Calculated properties

hexagonal La2O3 (P-3m1), Co on La's site, net spin 5 μB at charge +1 and 4 μB at charge 0 by DD-r2SCAN → configuration-coordinate difference ΔQ between the q = +1 and q = 0 equilibrium geometries 2.51 amu^½ Å, largest single-atom relaxation between charge states +1 and 0 0.14 Å
Si–N bond cleavage in Si(NHSiH3)F2-NHSiH3 (a silicon nitride cluster model) by OH⁻ with N(CH3)4⁺ in aqueous solution, associative route in 1 M pre-associated etchant with 3 extra explicit solvent waters by ωB97M-V/C-PCM//B3LYP-D4 (remark: this method missed its lab check) → Gibbs free energy of the reactant complex relative to the separated reactants at 25 °C 16.5 kJ/mol, ΔG of the first intermediate (adduct) vs. separated reactants at 25 °C -60.9 kJ/mol, TS2 free energy referenced to the free reactants (H-transfer step, T = 25 °C) -6.7 kJ/mol, relative free energy at 25 °C of the adduct formed as the second intermediate, with the sum of the isolated reactants set to zero -14.2 kJ/mol, Gibbs free energy of the product complex relative to the separated reactants at 25 °C -88.7 kJ/mol
wurtzite GaN (P63mc), As on N's site next to F on N's site, net spin 1 μB at charge +1 and 0 μB at charge 0 by DD-r2SCAN (remark: one charge is never the lowest (negative U)) → configuration-coordinate difference ΔQ between the q = +1 and q = 0 equilibrium geometries 3.18 amu^½ Å, largest single-atom relaxation between charge states +1 and 0 0.30 Å
tetragonal CuAl2 (I4/mcm), vacancy-mediated migration of K, Al-site substitutional–vacancy pair, vacancy also on the Al site by RPBE on r2SCAN geometries (remark: not checked against measurements; activation energies built on it missed their lab check) → energy barrier for migration parallel to [001] 1.81 eV, upper bound on the barrier to 3D long-range migration, Em 1.83 eV, highest saddle-point energy for solute jumps, relative to the most stable solute–vacancy pair 1.63 eV
reaction Ru(tmm)(CO)3* → Ru(tmm)(CO)2* + CO* on Ru(10-15) precovered with 2.4 tmm per nm², 1.69 nm² cell, tmm: trimethylenemethane by r2SCAN+rVV10//rev-vdW-DF2 (remark: the same calculation in rev-vdW-DF2 missed its lab check on clean surfaces' barriers) → transition-state energy referenced to the vapour-phase reactant -3.88 eV
amorphous Ga-Zn oxide (Ga:Zn = 1:2), Zn atom (bonded to 4 O; 3.74 Å from the defect) at an O vacancy (charge 0; the missing O was bonded to 1 Ga and 2 Zn; nearest metals Ga at 1.5 Å, Zn at 1.5 Å, Zn at 2.1 Å, Ga at 3.2 Å and Zn at 3.4 Å) by r²SCAN (remark: not checked against measurements; a learned potential made the glass; with the core hole its sign may differ) → Zn 1s binding energy shift without final-state effects, relative to the Zn average in the defect-free film 0.04 eV, Zn 1s binding energy shift in the initial-state approximation, relative to the same atom without the defect -0.05 eV
amorphous InGaZn4O7 capped with amorphous HfO2, O atom (bonded to 1 Ga at 1.88 Å, 1 In at 2.13 Å and 1 Hf at 2.15 Å; bonded to the added Hf; 3.3 Å into the amorphous InGaZn4O7 from the interface) at Hf on Zn's site with added H (charge +3; 3.5 Å into the amorphous InGaZn4O7 from the interface) in a stack by PBEsol ΔSCF on HSE06 geometries (remark: atoms' shifts narrowly missed their lab check; one small model of the interface; includes a wider rearrangement of the stack) → O 1s binding energy shift with respect to the same atom without the defect 0.40 eV, initial-state contribution to the O 1s core-level shift relative to the same atom without the defect 0.40 eV, final-state component of the O 1s CLS vs. the same atom in the defect-free cell 0.00 eV
non-crystalline MgSiO3, reaction Mg-O + NH3 → Mg-NH2 + H-O of one molecule with one Mg-O bond, average of 3 typical bonds by r2SCAN+rVV10 (remark: this method missed its lab check on reaction energies; a learned potential made the glass; the search is unsure in glasses with a metal; at some sites the attacked bond doesn't fully break) → energy change on reaction, starting from the free gas and the gas-free glass (negative when favoured) 1.56 eV
protolytic elimination of HCl from Mo(NH2)Cl3 + NH3 to form Mo(NH2)2Cl2 in the gas phase by collision-limit rate theory on ωB97M-V//ωB97X-D3(BJ) (remark: this method missed its lab check on rates; no saddle was found, and the real rate may be far lower; the pair may be trapped as a complex) → log10 of an upper limit on the rate constant (cm³ molecule⁻¹ s⁻¹) at 100 °C in the high-pressure limit -17.1, log10 of an upper limit on the rate constant (cm³ molecule⁻¹ s⁻¹) at 200 °C in the high-pressure limit -15.5, log10 of an upper limit on the rate constant (cm³ molecule⁻¹ s⁻¹) at 300 °C in the high-pressure limit -14.3, log10 of an upper limit on the rate constant (cm³ molecule⁻¹ s⁻¹) at 400 °C in the high-pressure limit -13.5
indium gallium oxide (amorphous, 1 In per 5 Ga), Ga atom (neighbours O at 1.90, 1.91 and 1.93 Å; H at 1.54 Å; nearest metal Ga at 2.86 Å; 1.54 Å from the defect) at interstitial H (charge -1; as H on metal; nearest metals Ga at 1.5 Å, Ga at 3.0 Å, Ga at 3.0 Å, Ga at 3.2 Å and Ga at 3.3 Å) by LAK ΔSCF on r2SCAN geometries (remark: not checked against measurements; a learned potential made the glass; usually not the lowest form at this charge; without the cell's charged background, about 0.2 eV higher per unit of positive charge) → core-electron binding energy shift ΔCEBE of Ga 2p from the Ga mean in the defect-free film -0.18 eV
rutile MgF2 (P42/mnm), Bi on Mg's site by G0W0 from r2SCAN + r2SCAN relaxation energies (remark: spin-orbit coupling matters here, and is left out; a charge may not be stable; an unsure finite-size correction; the host's gap may be too narrow; not converged with the cell's size; not checked against measurements) → (3−/2−) charge transition level above the VBM 11.13 eV
formation of 2 H* from surface-bound H2 on the (111) facet of Ir with NH already adsorbed at an areal density of 7.8 nm⁻², simulation cell of 1.03 nm² in the surface plane by rev-vdW-DF2 (remark: the layer has a lower arrangement that the search missed; the barrier may be too high, as the path starts above the reactants' lowest state; counts from the reactant's rearranged layer; the top may be too high, as its layer is in a higher form than the reactant's; the saddle is mainly another motion than the bond's breaking) → transition-state H–H bond length for the bond being broken 0.78 Å, TS imaginary mode frequency with a frozen slab (absolute value) 363 cm-1, net adsorbate charge at the transition state from Bader analysis -0.01 e, zero-point energy correction to the forward activation energy -0.03 eV
the aqueous reaction HF + Cd(OH)(SeH)(H2O)2 → CdF(OH)(H2O)2 + SeH2, undissociated molecules at 1 mol/L in pure water, no explicit solvent by ωB97M-V/C-PCM//B3LYP-D4 (remark: checked against only a few measurements) → reaction free energy at 25 °C 48.0 kJ/mol
diffusion of the interstitial N along the coincidence interface of C54 TiSi2(001) with Si-terminated 3C-SiC(111), lattice-matched with 3:7 surface cells at a relative rotation of 10.7°, SiC lattice strained 1.6% and 1%, lattice parameters ordered a < b < c by RPBE (remark: the same calculation in r2SCAN missed its lab check; an idealized interface) → ΔE_seg (reference: same defect in bulk TiSi2, negative = segregation favored) -2.38 eV
HfZrO4 (Pc), Ta-H pair (Ta(Hf)–H(i)), polar orthorhombic phase, Hf and Zr in alternate (001) planes, charge -1, spin 1/2, about C1 symmetry, nucleus: Hf with 7 O at 2.09 to 2.33 Å and 1 H at 2.44 Å, 3.43 Å from the atom with the most spin by HSE06 (remark: hardly checked against measurements for such a metal; the isotropic part lacks core polarization) → ¹⁷⁷Hf isotropic hyperfine parameter a_iso -1.23 MHz, dipolar ¹⁷⁷Hf hyperfine coupling constant T (A∥ = a_iso + 2T) 1.63 MHz
gallium zinc oxide (amorphous, 2 Ga per 1 Zn), O atom (bonded to 2 Ga and 1 Zn; to 2 Ga and 2 Zn without the defect; 2.87 Å from the defect) at an O vacancy (charge +2; the missing O was bonded to 3 Ga; nearest metals Ga at 2.7 Å, Ga at 2.7 Å, Ga at 3.3 Å, Zn at 3.3 Å and Ga at 3.3 Å) by LAK on r2SCAN geometries (remark: such values missed their lab check; a learned potential made the glass) → oxygen-17 quadrupolar coupling C_Q 3.75 MHz
cubic Mo (Im-3m), solute element Pt at the (110)-oriented free surface, substitutional Pt on a top-layer Mo site at the step foot of unreconstructed vicinal (5 4 -1), 11.5 Å wide terraces, one Pt every 8.1 Å along the [1-11] step direction by PBEsol (remark: converged only to about 0.04 eV) → work-function shift Δφ with respect to the clean surface 0.03 eV
zinc blende Al0.67Sc0.33N with P on 2.08% of the anion sites, stress-free, one quasi-random Al32Sc16PN47 cell by r2SCAN+rVV10 → effective coordination number of P 4.0, mean bond distance of P to its bonded neighbours 2.271 Å
Ru segregated at the Σ9 (114)[1-10] symmetric tilt grain boundary in bcc W, 1 solute atom per 0.85 nm² by PBEsol (remark: only its sign in r2SCAN was checked against measurements) → change in Griffith work of interfacial separation per solute atom (Rice-Wang, negative if embrittling), solute at the energetically preferred site on either fracture surface -0.17 eV
monoclinic ZrO2 (P2_1/c), La-Ti pair (La(Zr)–Ti(Zr)), charge 0, spin 1/2, about C1 symmetry, nucleus: O with 3 Zr at 2.06 to 2.14 Å, 2.68 Å from the atom with the most spin by DD-PBE0 on HSE06 geometries (remark: a lower, rearranged state exists) → ¹⁷O isotropic hyperfine coupling constant -5.51 MHz, axial component of the ¹⁷O hyperfine tensor, (A∥ − A_iso)/2 -4.77 MHz, atomic spin population (Voronoi partitioning) 0.026 electrons
cubic WN (Pm-3m), W-site Sb, chemical-potential range limited by precipitation of the pure elements or by vacancies forming spontaneously, without other compounds as competing phases by RPBE on r2SCAN geometries (remark: not checked against measurements) → defect formation energy of dissolved Sb, W-rich chemical potentials, bulk Sb reference 4.90 eV, defect formation energy of dissolved Sb, N-rich chemical potentials, bulk Sb reference 4.42 eV
AlAs, O-Si pair (O(As)–Si(Al)), charge 0, C3v symmetry, local vibrational mode: the 4th highest of 8, 2-fold degenerate, in a phonon gap by r²SCAN → kinetic energy distribution (KED) fraction for the Si atom in the defect 0.18, squared amplitude of the normalised mass-weighted eigenvector on a nearby Al atom (highest value among 3 such atoms) 0.07, normalized kinetic energy distribution (KED) weight of the Al atom contributing 2nd most to the mode out of 3 nearby 0.07, fraction of the mode's kinetic energy on a nearby Al atom (3rd largest contribution among 3 such atoms) 0.07, fractional contribution to the mode's kinetic energy from the largest contributor of 3 aluminum atoms 1.90 Å from the defect's oxygen 0.04, fractional contribution to the mode's kinetic energy from the 2nd largest contributor of 3 aluminum atoms 1.90 Å from the defect's oxygen 0.04
gas-phase ion-pair formation e⁻ + SeH(hmds) → SeH⁻ + hmds⁺ (rearranged) + e⁻, hmds: bis(trimethylsilyl)amido by B2GP-PLYP-D3(BJ)//ωB97X-D3(BJ) (remark: not checked against measurements) → 0 K thermochemical limit for the reaction 6.08 eV
water-solvated [Au(HSO4)(H2O)] complex, linear, singlet, ligand bound by 1 sulfuryl O, protonated at sulfuryl O; ligand, in any protonation state: sulfate by ωB97M-V/SMD//B3LYP-D4 with no outer waters → Wiberg bond order from Au to the ligand's sulphuryl O 0.34, Wiberg bond index (WBI) of the Au–water bond 0.31
Si, Al-Pt pair (Al(Si)–Pt(Si)), spin magnetic moments of 0 and 1 μB in charge states +1 and 0, respectively by HISS (remark: such barriers missed their lab check, and real ones can be far lower) → electron capture barrier from Marcus theory (initial charge state +1) 1.04 eV, Marcus activation energy for hole capture by the defect in charge state 0 0.09 eV
gas-phase ion-pair formation e⁻ + SbH2(OSiMe3) → SbH2⁻ + OSiMe3⁺ (rearranged) + e⁻ by B2GP-PLYP-D3(BJ)//ωB97X-D3(BJ) (remark: not checked against measurements) → 0 K thermochemical limit for the reaction 8.15 eV
exposed (100) plane of delta-phase ZnCl2, ligand transfer Cl* + Zn(C2H5)2 → C2H5* + ZnCl(C2H5), which hands C2H5 to a top Zn atom (originally bonded to 4 Cl), lateral cell area of 1.82 nm² by transition-state theory on rev-vdW-DF2//r2SCAN+rVV10 (remark: r2SCAN+rVV10 missed its lab check on barriers; a lower path may exist; the products lie above the transition state; the saddle may be that of another motion) → log10 of the rate coefficient in s⁻¹ for crossing the activation barrier from the adsorbed state, 150 °C 3.8, log10 of the rate coefficient in s⁻¹ for crossing the activation barrier from the adsorbed state, 250 °C 5.3, log10 of the rate coefficient in s⁻¹ for crossing the activation barrier from the adsorbed state, 350 °C 6.4
atomic H on PtSi(011), Si termination, axis convention b < a < c, precovered by 6.3 I per nm², simulation cell of 1.58 nm² in the surface plane by rev-vdW-DF2 (remark: the surface itself rearranges) → q_ads (Bader) -0.02 e, work function change upon adsorption, ΔΦ -0.01 eV, maximum harmonic vibrational wavenumber of the adsorbate 2011 cm-1
reaction SiH3CH3* → CH3* + SiH3* on Ni-terminated δ-Ni2Si(100) (axes b < a < c) precovered with 2.9 CH2CHCH2 per nm², simulation cell of 1.05 nm² in the surface plane by RPBE//rev-vdW-DF2 (remark: the barrier may be too high, as the path starts above the reactants' lowest state; the layer rearranges into a higher form than its reference, and a lower one may exist; an earlier saddle may be higher; the clean surface's value is doubtful) → transition-state destabilization relative to the clean surface, both energies referenced to the gas (positive = less stable) 1.24 eV
the reaction cyclo[C(CH3)(SiCl2)CHCHCHCH]* → (MeCp)* + SiCl2* on Si-terminated HfSi(210) (axes b < c < a) by RPBE//rev-vdW-DF2 → transition-state energy relative to the adsorbed reactant 0.14 eV
gas-phase dissociation Co(NMe2)2⁺ → Co(NMe2) + NMe2⁺ (rearranged) by ωB97M-V//ωB97X-D3(BJ) (remark: not checked against measurements; a ground state's spin is unsure; spin-contaminated) → dissociation energy D_0 1.77 eV
zircon-type HfSiO4, Hf-site Sc, charge 0, spin 1/2, about C1 symmetry, nucleus: O with 1 Si at 1.61 Å and 2 Hf at 2.12 to 2.26 Å, 2.63 Å from the atom with the most spin by HSE06 (remark: a lower, rearranged state exists) → ¹⁷O isotropic hyperfine coupling constant -2.12 MHz, axial component of the ¹⁷O hyperfine tensor, (A∥ − A_iso)/2 -7.09 MHz, ¹⁷O quadrupole coupling constant -2.46 MHz, η_EFG 0.75, atomic spin population (Voronoi partitioning) 0.038 electrons, atomic s spin population ρs (PAW sphere) 0.001 electrons